Relaxed structures from a DFT study of interstitial O near the interface of amorphous ZrO2 on amorphous Al2O3

They can include metastable forms and reference structures, such as a clean host or a free molecule. Learned potentials proposed many of the starting structures, and made any amorphous part.

A periodic cell (Al52O159Zr40, charge +1, net moment 1 μB), relaxed in r2SCAN:
251
Lattice="11 0 0 0 11 0 0 0 23.5601" pbc="T T T"
O 0.685 4.495 0.095
Zr 0.01 6.555 0.135
Al 3.278 7.119 0.062
Zr 4.613 2.248 0.409
Zr 1.107 9.457 0.368
O 9.593 3.097 0.5
O 3.703 5.389 0.547
O 7.056 7.238 0.518
O 2.303 0.143 0.566
Zr 8.099 1.759 0.817
Zr 4.477 9.972 1.026
O 10.08 8.261 1.054
Zr 8.023 8.898 1.067
O 1.649 7.536 1.263
O 4.365 7.75 1.406
O 8.586 10.918 1.414
O 7.436 4.972 1.571
O 0.844 1.941 1.657
O 6.297 9.8 1.766
Zr 5.356 5.776 1.856
O 4.312 1.064 1.981
O 5 3.658 2.002
Zr 10.885 3.748 2.03
O 10.223 5.797 2.071
O 0.76 9.808 2.386
O 6.927 1.576 2.56
O 3.335 9.857 2.707
Zr 2.098 0.58 2.761
O 1.917 4.247 2.813
Zr 10.643 8.066 3.062
O 8.49 8.925 3.122
Zr 2.966 7.911 3.22
O 9.422 3.499 3.447
Zr 8.288 5.322 3.377
O 3.936 6.119 3.373
O 6.651 6.666 3.374
Zr 7.408 10.76 3.465
Zr 5.193 2.359 3.575
O 1.002 4.551 3.753
O 1.243 7.087 3.914
O 3.296 1.623 4.108
O 9.083 0.697 4.19
O 6.984 3.905 4.221
O 9.402 6.933 4.373
O 1.002 0.757 4.476
O 6.053 9.538 4.464
O 4.504 3.899 4.73
Zr 2.913 5.127 4.899
Zr 7.463 7.928 4.881
Zr 8.372 2.467 5.007
O 10.908 8.963 4.974
O 6.515 1.405 5.109
O 3.455 8.332 5.131
Zr 10.426 10.833 5.531
O 1.989 3.449 5.74
O 7.546 5.976 5.724
O 8.478 9.64 5.659
Zr 2.374 1.402 5.991
Zr 5.934 4.683 6.017
Zr 10.891 7.157 6.082
Zr 4.769 9.414 6.148
O 4.169 0.395 6.256
O 10.04 1.966 6.27
O 10.212 5.156 6.276
O 1.6 5.982 6.262
O 4.125 5.846 6.462
O 7.711 3.456 6.7
O 6.499 8.293 6.667
O 1.319 10.853 6.782
O 4.877 3.232 7.21
Zr 0.745 4.128 7.238
Zr 5.754 1.395 7.464
O 1.075 8.109 7.501
O 7.79 0.809 7.647
Zr 8.527 5.248 7.563
O 9.388 7.304 7.648
Zr 7.815 9.693 7.586
O 9.933 10.473 7.581
Zr 2.81 6.94 7.822
O 1.523 2.305 7.926
O 5.824 10.343 7.931
O 6.45 5.277 7.996
O 3.751 8.75 7.978
Zr 9.564 1.62 8.264
O 9.998 3.745 8.43
Zr 0.747 9.905 8.482
O 1.491 5.433 8.606
O 3.972 1 8.846
Zr 5.102 4.2 9.047
O 6.18 2.398 9.248
O 4.12 6.043 9.434
O 0.003 0.74 9.543
O 8.413 9.287 9.496
O 8.612 5.598 9.589
Zr 4.318 10.06 9.556
Zr 2.247 1.784 9.795
O 3.208 3.649 9.786
O 2.203 10.443 9.849
Zr 9.491 7.454 9.931
O 8.942 2.179 10.133
O 0.076 8.727 10.07
O 2.312 7.408 10.196
O 5.812 8.51 10.155
Zr 2.117 5.329 10.541
O 0.823 3.694 10.649
Zr 9.614 4.058 10.64
O 5.843 10.962 10.683
O 5.602 4.05 11.089
O 10.684 6.07 11.099
Zr 4.527 7.266 11.073
Zr 5.659 1.894 11.157
Zr 7.302 9.626 11.198
O 3.729 1.591 11.443
Zr 10.189 0.854 11.489
O 3.689 9.1 11.452
O 8.487 7.863 11.614
Zr 1.575 8.958 11.581
O 1.305 1.436 11.768
O 8.212 0.36 11.949
O 8.261 4.462 12.153
O 3.269 5.954 12.199
O 6.206 6.572 12.205
O 10.188 2.734 12.293
Al 6.541 4.837 12.295
O 10.964 10.109 12.308
Al 0.9 3.164 12.38
Al 2.764 1.219 12.914
Al 10.8 6.286 12.878
O 6.489 2.13 12.98
O 1.161 7.465 13.011
Al 7.581 7.357 13.134
O 0.735 4.795 13.19
O 6.981 9.109 13.171
O 2.132 10.47 13.399
Al 8.122 1.348 13.546
O 2.251 2.899 13.545
O 9.137 6.317 13.69
O 4.274 0.639 13.82
Al 2.78 6.602 13.816
O 9.829 0.745 13.863
O 6.639 4.641 14.056
O 3.573 8.198 14.149
Al 0.339 10.68 14.07
Al 8.425 4.562 14.155
Al 5.633 1.53 14.439
Al 3.598 10.016 14.433
O 8.658 2.83 14.478
O 7.044 0.466 14.741
O 4.402 5.878 14.659
Al 1.553 4.085 14.84
Al 6.87 9.695 14.848
O 6.795 7.328 14.909
O 0.868 1.201 15.079
Al 10.237 2.127 15.099
O 1.969 5.831 15.248
Al 4.929 7.545 15.193
Al 5.415 4.627 15.31
O 5.199 9.495 15.45
O 10.83 9.639 15.399
O 10.846 3.843 15.469
O 5.222 2.834 15.568
O 8.242 9.178 15.834
O 8.436 5.215 15.968
O 3.066 10.79 15.95
Al 8.212 7.314 16.097
Al 2.196 1.33 16.23
O 2.399 3.187 16.171
O 9.988 7.079 16.386
O 9.646 1.221 16.507
Al 9.332 10.419 16.545
Al 10.25 5.189 16.601
Al 0.065 8.452 16.685
O 4.325 7.36 16.856
Al 2.273 6.249 16.991
O 5.855 4.892 17.066
Al 4.354 10.304 17.172
Al 5.5 2.42 17.334
O 1.634 7.915 17.335
O 5.289 0.747 17.417
O 7.246 2.849 17.537
Al 7.645 4.657 17.5
O 0.724 5.494 17.53
Al 8.506 1.653 17.749
O 7.355 7.16 17.678
O 10.351 9.687 17.817
O 8.028 10.97 17.817
O 2.471 1.54 17.939
Al 2.523 3.383 17.962
Al 5.613 7.63 18.007
O 9.576 4.368 18.099
O 3.191 5.174 18.081
O 5.546 9.355 18.204
O 2.983 10.068 18.39
O 4.395 3.158 18.596
Al 4.902 4.98 18.637
Al 2.138 8.655 18.869
Al 6.905 10.221 18.907
O 1.149 3.537 19.133
Al 0.137 5.043 19.202
O 7.601 5.107 19.246
O 9.112 2.054 19.328
Al 2.669 0.496 19.444
O 5.311 6.586 19.37
Al 10.681 10.367 19.42
Al 7.996 6.942 19.459
O 0.84 0.623 19.737
O 9.727 6.846 19.652
O 7.651 8.822 19.715
Al 8.795 3.832 19.764
O 0.684 8.982 19.839
O 1.114 6.233 20.156
O 3.048 7.91 20.155
O 6.684 0.416 20.277
Al 0.972 2.294 20.377
O 2.724 1.987 20.481
O 5.336 4.424 20.451
Al 3.959 3.2 20.563
Al 0 7.548 20.586
O 9.433 10.776 20.574
Al 8.245 1.273 20.718
O 10.238 4.245 20.716
O 3.731 10.624 20.762
Al 2.681 6.303 20.985
O 7.835 3.046 21.076
Al 5.692 6.073 21.181
O 7.257 6.928 21.201
O 2.967 4.519 21.326
Al 5.257 0.277 21.442
Al 7.225 8.67 21.42
Al 3.945 8.871 21.379
O 5.044 2.215 21.594
O 5.643 9.352 21.717
Al 6.355 3.458 21.84
O 4.3 6.944 21.943
O 0.399 2.395 22.082
O 0.04 8.071 22.295
Al 9.499 10.609 22.323
O 8.433 0.994 22.495
Al 10.304 3.852 22.498
O 6.32 5.058 22.616
O 1.926 6.344 22.642
O 8.379 9.273 22.607
O 9.376 5.492 22.922
O 3.086 8.917 23.039
Al 2.461 4.537 23.082
O 0.033 10.953 23.079
O 5.094 0.351 23.227
O 2.724 2.767 23.427
Al 1.247 1.516 23.467
O 6.562 2.693 23.503
Al 7.708 5.71 23.491

A periodic cell (Al52O159Zr40), relaxed in r2SCAN:
251
Lattice="11 0 0 0 11 0 0 0 23.5601" pbc="T T T"
O 0.719 4.505 0.105
Zr 0.01 6.551 0.168
Zr 1.108 9.476 0.314
Zr 4.608 2.237 0.443
O 2.31 0.139 0.479
O 9.605 3.076 0.454
O 3.843 5.352 0.476
O 6.975 7.181 0.504
Zr 8.097 1.806 0.802
O 9.89 8.169 0.996
Zr 7.927 8.856 1.023
Zr 4.403 9.99 1.02
O 1.374 7.624 1.437
O 4.313 7.721 1.422
O 8.503 10.921 1.374
O 0.853 1.929 1.605
O 7.408 4.921 1.572
O 6.213 9.753 1.756
Zr 5.386 5.725 1.903
O 4.268 1.02 1.989
O 4.971 3.625 2.044
Zr 0.056 3.818 2.079
O 10.207 5.749 2.079
O 0.566 9.95 2.239
O 6.873 1.585 2.546
O 3.158 9.801 2.629
Zr 1.998 0.584 2.749
Zr 10.625 8.136 2.936
O 1.698 4.283 2.988
O 9.274 3.243 3.133
O 8.468 8.956 3.084
Zr 2.959 7.851 3.227
Zr 8.293 5.318 3.407
O 3.954 6.085 3.383
O 6.7 6.671 3.352
Zr 7.386 10.769 3.357
Zr 5.143 2.321 3.626
O 1.206 7.01 3.945
O 3.248 1.567 4.116
O 6.975 3.916 4.246
O 8.949 0.648 4.322
O 9.781 3.989 4.333
O 9.436 6.972 4.332
O 0.928 0.734 4.464
O 6.107 9.621 4.487
Zr 2.693 4.877 4.59
O 4.423 3.856 4.751
O -0.001 9.038 4.802
Zr 7.495 7.945 4.889
Zr 8.303 2.465 5.147
O 3.442 8.393 5.08
O 6.397 1.515 5.207
O 1.718 3.359 5.616
Zr 10.374 10.792 5.574
O 7.54 5.997 5.73
Zr 0.131 7.153 5.787
O 8.605 9.445 5.776
Zr 2.303 1.385 5.987
Zr 5.852 4.747 6.028
O 1.698 5.856 6.133
Zr 4.769 9.428 6.153
O 4.138 0.393 6.296
O 10.046 1.931 6.325
O 10.225 5.466 6.535
O 4.21 5.922 6.478
O 6.439 8.281 6.631
O 7.735 3.506 6.779
O 1.292 10.828 6.782
O 4.881 3.241 7.221
Zr 0.704 4.126 7.234
O 1.026 8.035 7.399
Zr 5.75 1.365 7.451
O 7.785 0.762 7.564
Zr 8.454 5.345 7.637
O 9.94 10.427 7.633
Zr 2.892 6.862 7.706
Zr 7.844 9.509 7.683
O 1.607 2.343 7.913
O 3.699 8.737 7.947
O 6.398 5.309 8.02
O 8.865 7.529 7.974
O 5.823 10.306 7.965
Zr 9.511 1.577 8.282
O 10 3.722 8.444
O 1.56 5.42 8.545
Zr 0.749 9.827 8.468
O 3.961 0.978 8.882
Zr 5.084 4.184 9.053
O 6.168 2.376 9.253
O 4.094 6.047 9.431
O 0.025 0.752 9.533
Zr 4.304 10.033 9.539
O 8.589 5.564 9.664
O 8.457 9.532 9.669
Zr 2.24 1.763 9.792
O 3.203 3.643 9.809
O 2.187 10.402 9.851
Zr 9.409 7.5 9.996
O 5.812 8.491 10.148
O 0.061 8.701 10.063
O 8.917 2.158 10.151
O 2.288 7.409 10.268
Zr 2.106 5.34 10.513
Zr 9.608 4.044 10.644
O 0.807 3.712 10.661
O 5.766 10.953 10.739
O 5.607 4.051 11.091
O 10.653 6.079 11.117
Zr 4.507 7.26 11.079
Zr 5.632 1.896 11.159
Zr 7.248 9.673 11.259
Zr 10.166 0.829 11.471
O 3.701 1.619 11.462
O 3.691 9.092 11.472
Zr 1.57 8.945 11.579
O 8.397 7.883 11.659
O 1.28 1.425 11.776
O 8.174 0.395 11.997
O 8.256 4.457 12.195
O 3.249 5.925 12.206
O 6.164 6.56 12.24
O 10.172 2.705 12.297
Al 6.532 4.828 12.311
O 10.936 10.094 12.314
Al 0.878 3.16 12.382
Al 2.736 1.22 12.918
Al 10.774 6.285 12.889
O 6.462 2.148 12.992
O 1.144 7.457 13.038
O 0.679 4.781 13.221
Al 7.522 7.367 13.168
O 6.923 9.118 13.231
O 2.113 10.463 13.409
O 2.228 2.904 13.549
Al 8.108 1.366 13.565
O 9.105 6.34 13.717
O 4.252 0.636 13.823
Al 2.749 6.596 13.81
O 9.801 0.731 13.896
O 6.617 4.626 14.078
Al 0.315 10.674 14.065
Al 8.408 4.566 14.158
O 3.558 8.191 14.157
Al 5.607 1.54 14.43
Al 3.579 10.014 14.436
O 8.652 2.837 14.499
O 4.373 5.857 14.668
O 7.016 0.491 14.772
Al 1.526 4.089 14.84
O 6.759 7.302 14.936
Al 6.842 9.723 14.886
O 0.861 1.2 15.066
Al 10.231 2.125 15.102
Al 4.903 7.525 15.192
Al 5.388 4.61 15.322
O 1.943 5.833 15.256
O 10.818 9.642 15.41
O 10.837 3.835 15.505
O 5.173 9.499 15.48
O 5.2 2.808 15.601
O 8.224 9.175 15.839
O 8.425 5.216 15.978
O 3.065 10.807 15.957
Al 8.204 7.3 16.08
Al 2.18 1.339 16.22
O 2.385 3.193 16.169
O 9.976 7.08 16.393
O 9.667 1.226 16.522
Al 9.325 10.425 16.539
Al 10.24 5.189 16.615
Al 0.046 8.453 16.694
O 4.287 7.341 16.853
Al 2.263 6.257 16.991
O 5.838 4.895 17.068
Al 4.333 10.293 17.178
O 1.618 7.923 17.342
Al 5.495 2.389 17.361
O 5.3 0.71 17.521
Al 7.624 4.672 17.509
O 7.236 2.854 17.558
O 0.706 5.519 17.556
Al 8.517 1.669 17.745
O 7.346 7.146 17.664
O 10.328 9.687 17.824
O 8.008 10.995 17.783
O 2.446 1.541 17.931
Al 2.501 3.384 17.959
Al 5.599 7.605 17.983
O 9.56 4.372 18.109
O 3.163 5.17 18.084
O 5.511 9.322 18.199
O 2.959 10.069 18.393
O 4.369 3.149 18.58
Al 4.87 4.965 18.625
Al 6.848 10.265 18.848
Al 2.114 8.659 18.874
O 1.124 3.547 19.128
Al 0.115 5.059 19.224
O 9.136 2.047 19.324
O 7.595 5.127 19.257
O 5.289 6.57 19.341
Al 2.646 0.506 19.436
Al 8.014 6.977 19.425
Al 10.655 10.368 19.427
O 9.742 6.857 19.64
O 7.66 8.873 19.642
O 0.82 0.623 19.73
Al 8.78 3.83 19.762
O 0.666 8.986 19.848
O 1.092 6.221 20.227
O 3.023 7.911 20.164
O 6.665 0.424 20.256
Al 0.943 2.298 20.361
O 5.304 4.414 20.425
O 2.698 1.999 20.465
Al 3.931 3.206 20.571
Al 10.991 7.557 20.612
O 9.414 10.775 20.584
Al 8.232 1.266 20.698
O 10.212 4.244 20.727
O 3.707 10.644 20.756
O 7.788 3.018 21.019
Al 2.675 6.306 21.008
Al 5.757 6.058 21.11
O 7.265 6.989 21.129
O 2.947 4.531 21.339
Al 7.22 8.723 21.338
Al 3.945 8.902 21.34
Al 5.244 0.296 21.435
O 5.021 2.212 21.583
O 5.634 9.375 21.657
Al 6.339 3.442 21.818
O 4.368 6.936 21.88
O 0.411 2.408 22.067
O 0.074 8.078 22.316
Al 9.455 10.624 22.34
O 8.397 1.012 22.481
Al 10.307 3.849 22.516
O 6.413 5.057 22.516
O 8.328 9.284 22.582
O 2.009 6.389 22.733
O 9.386 5.503 22.931
O 3.134 8.88 23.028
O 0.012 10.953 23.042
Al 2.498 4.541 23.109
O 5.088 0.347 23.223
Al 1.248 1.521 23.435
O 2.742 2.771 23.419
O 6.536 2.712 23.492
Al 7.718 5.668 23.52
Al 3.514 7.079 23.503

A periodic cell (Al52O159Zr40, charge +2), relaxed in r2SCAN:
251
Lattice="11 0 0 0 11 0 0 0 23.5601" pbc="T T T"
O 0.747 4.448 0.119
Zr 0.084 6.491 0.134
Zr 1.154 9.408 0.314
Zr 4.648 2.317 0.424
O 2.365 0.103 0.538
O 9.671 3.062 0.526
O 3.743 5.364 0.5
O 7.116 7.205 0.539
Zr 8.124 1.795 0.834
Zr 4.516 9.969 0.885
O 10.139 8.168 1.116
Zr 8.107 8.84 1.097
O 1.74 7.49 1.183
O 4.419 7.759 1.294
O 7.53 4.934 1.548
O 8.583 10.934 1.458
O 0.909 1.885 1.65
O 6.319 9.75 1.69
Zr 5.431 5.794 1.785
O 4.329 1.162 1.989
O 5.057 3.724 2.002
Zr 10.924 3.668 2.098
O 10.378 5.696 2.131
O 0.964 9.66 2.385
O 6.969 1.653 2.635
O 3.52 9.912 2.645
Zr 2.155 0.536 2.734
O 1.85 4.134 3.118
Zr 10.81 7.88 3.084
Zr 3.063 7.98 3.052
O 8.482 8.942 3.164
O 4.059 6.21 3.319
O 6.724 6.636 3.329
Zr 7.343 10.752 3.311
O 9.395 3.387 3.449
Zr 8.294 5.261 3.382
Zr 5.129 2.448 3.608
O 1.475 6.899 3.753
O 3.265 1.608 4.13
O 6.943 3.927 4.269
O 0.964 4.192 4.254
O 9.44 6.859 4.322
O 0.962 0.67 4.442
O 8.863 0.484 4.494
O 6.187 9.616 4.551
O 4.347 4.004 4.711
Zr 2.838 5.437 4.785
Zr 7.472 7.907 4.866
O 0.101 8.872 4.888
O 3.509 8.342 5.008
Zr 8.275 2.414 5.074
O 6.306 1.571 5.221
O 1.6 3.509 5.404
Zr 10.466 10.694 5.539
O 7.48 5.998 5.775
O 8.859 9.037 5.94
Zr 2.32 1.333 5.966
Zr 5.813 4.716 6.015
Zr 10.595 7.268 6.237
Zr 4.735 9.37 6.172
O 4.088 0.333 6.256
O 10.036 2.026 6.271
O 10.065 5.233 6.333
O 1.45 6.06 6.26
O 4.019 5.93 6.449
O 6.465 8.308 6.67
O 7.677 3.436 6.758
O 1.283 10.835 6.795
O 4.798 3.257 7.198
Zr 0.6 4.211 7.258
Zr 5.682 1.389 7.397
O 7.737 0.768 7.483
Zr 8.393 5.226 7.645
O 0.931 8.158 7.553
Zr 7.796 9.648 7.628
O 9.899 10.54 7.616
O 1.699 2.488 7.673
Zr 2.671 6.959 7.844
O 9.289 7.234 7.865
O 6.332 5.294 8
O 3.671 8.753 7.958
O 5.78 10.348 7.951
Zr 9.462 1.632 8.202
O 9.963 3.766 8.451
O 1.393 5.444 8.623
Zr 0.695 9.941 8.563
O 3.879 0.987 8.804
Zr 5.019 4.183 9.056
O 6.115 2.375 9.219
O 4.037 6.04 9.436
O 0.069 0.898 9.455
O 8.361 9.315 9.518
Zr 4.283 10.052 9.553
O 8.504 5.548 9.681
Zr 2.234 1.812 9.755
O 3.133 3.672 9.8
O 2.169 10.435 9.89
Zr 9.445 7.422 10.006
O 8.894 2.155 10.109
O 5.786 8.505 10.139
O 10.989 8.788 10.114
O 2.208 7.421 10.166
O 0.762 3.714 10.646
Zr 2.04 5.367 10.573
Zr 9.566 4.029 10.666
O 5.792 10.957 10.694
O 5.582 4.05 11.083
O 10.654 6.082 11.12
Zr 4.53 7.241 11.061
Zr 5.656 1.894 11.151
Zr 7.253 9.639 11.231
O 3.706 1.606 11.389
O 3.67 9.061 11.44
Zr 10.191 0.847 11.462
Zr 1.556 8.957 11.605
O 1.297 1.445 11.736
O 8.433 7.881 11.652
O 8.208 0.356 11.947
O 8.248 4.441 12.192
O 3.235 5.979 12.195
O 6.184 6.559 12.211
O 10.164 2.701 12.282
Al 6.526 4.82 12.308
O 10.964 10.133 12.316
Al 0.879 3.157 12.369
Al 2.761 1.226 12.881
Al 10.777 6.286 12.909
O 6.496 2.149 12.967
O 1.137 7.467 13.025
O 0.712 4.788 13.176
Al 7.54 7.358 13.167
O 6.923 9.114 13.191
O 2.135 10.481 13.388
Al 8.131 1.359 13.546
O 2.239 2.898 13.523
O 9.114 6.32 13.703
O 4.285 0.651 13.772
Al 2.782 6.617 13.827
O 9.827 0.749 13.866
O 6.625 4.643 14.071
Al 0.337 10.696 14.081
Al 8.41 4.562 14.179
O 3.571 8.212 14.157
Al 5.632 1.548 14.423
Al 3.606 10.034 14.422
O 8.658 2.832 14.491
O 7.038 0.485 14.736
O 4.397 5.886 14.662
Al 1.551 4.085 14.831
O 6.791 7.321 14.927
Al 6.867 9.719 14.865
O 0.869 1.21 15.081
Al 10.235 2.129 15.111
O 1.963 5.832 15.238
Al 4.927 7.555 15.202
Al 5.405 4.633 15.327
O 10.837 9.645 15.403
O 10.849 3.845 15.468
O 5.2 9.507 15.464
O 5.223 2.83 15.579
O 8.245 9.185 15.831
O 3.099 10.827 15.934
O 8.444 5.213 15.984
Al 8.22 7.318 16.105
Al 2.207 1.346 16.22
O 2.412 3.199 16.157
O 9.998 7.079 16.384
O 9.654 1.218 16.517
Al 10.262 5.191 16.605
Al 9.343 10.417 16.557
Al 0.074 8.451 16.683
O 4.333 7.358 16.863
Al 2.287 6.249 16.984
O 5.871 4.899 17.072
Al 4.371 10.31 17.167
Al 5.52 2.412 17.342
O 1.642 7.913 17.323
O 5.317 0.74 17.464
O 7.262 2.852 17.548
Al 7.659 4.659 17.516
O 0.746 5.484 17.521
O 7.373 7.174 17.69
Al 8.519 1.65 17.763
O 10.362 9.677 17.826
O 8.044 10.966 17.831
O 2.501 1.549 17.926
Al 2.546 3.39 17.95
Al 5.628 7.633 18.009
O 9.606 4.372 18.113
O 3.211 5.179 18.079
O 5.551 9.354 18.212
O 2.987 10.068 18.367
O 4.415 3.164 18.597
Al 4.923 4.985 18.637
Al 2.147 8.653 18.853
Al 6.904 10.232 18.913
O 1.183 3.526 19.128
Al 0.173 5.023 19.193
O 9.131 2.057 19.338
O 7.632 5.116 19.261
Al 2.698 0.495 19.421
O 5.344 6.585 19.373
Al 10.702 10.362 19.426
Al 8.008 6.96 19.474
O 0.868 0.617 19.721
O 9.73 6.879 19.682
O 7.632 8.832 19.747
Al 8.832 3.84 19.777
O 0.713 8.984 19.854
O 1.133 6.239 20.122
O 3.083 7.899 20.115
O 6.718 0.418 20.298
Al 1.008 2.281 20.369
O 5.378 4.423 20.447
O 2.761 1.968 20.477
Al 3.996 3.187 20.536
Al 0.026 7.546 20.594
O 9.464 10.779 20.593
Al 8.279 1.278 20.736
O 10.288 4.234 20.725
O 3.793 10.617 20.728
Al 2.708 6.283 20.93
O 7.885 3.058 21.102
Al 5.725 6.069 21.174
O 7.285 6.933 21.235
O 2.997 4.502 21.281
Al 3.982 8.866 21.331
Al 5.286 0.31 21.44
Al 7.243 8.679 21.458
O 5.083 2.228 21.58
Al 6.386 3.467 21.828
O 5.657 9.355 21.804
O 4.322 6.934 21.908
O 0.436 2.36 22.078
O 0.087 8.048 22.319
Al 9.525 10.615 22.338
O 8.466 1.001 22.522
Al 10.363 3.816 22.507
O 6.34 5.062 22.631
O 1.949 6.296 22.588
O 8.423 9.266 22.642
O 9.437 5.458 22.935
Al 2.495 4.51 23.043
O 3.09 8.902 22.969
O 0.057 10.929 23.113
O 5.153 0.421 23.225
O 2.759 2.744 23.396
Al 1.301 1.488 23.455
O 6.608 2.714 23.505
Al 7.766 5.69 23.465
Al 3.31 7.084 23.549
